First-principles data

Within PBEsol, VCo3Zn2 (P4/mmm) is found to have an E_f of -0.1 eV atom⁻¹.

ordered Hg0.5Zn0.5Se (P3m1, #156) (at the lattice parameters of HgZnS2) was studied in MS2, where its calculated smallest valence-to-conduction band gap at the same k-point equals 0.210 eV.

CoCN2 (P6_3/mmc, #194) was studied in LDA (remark: without LO-TO splitting), where its maximum zone-center phonon frequency (no LO-TO splitting) equals 1971 cm-1.

PdPtH6 (R-3, #148) (under biaxial strain of +1.6% in the (10-10) plane, other dimensions fixed) was studied in r²SCAN (remark: without LO-TO splitting), where its maximum zone-center phonon frequency (no LO-TO splitting) equals 2080 cm-1.